Computed values

With PBEsol, we obtain for Sn_Bi in Na3BiO4 (P2/c, #13) (1 in 4) a net magnetic moment of the simulation cell (spin only) of 1 Bohr magnetons and a maximum site-projected spin moment of 0.307 Bohr magnetons.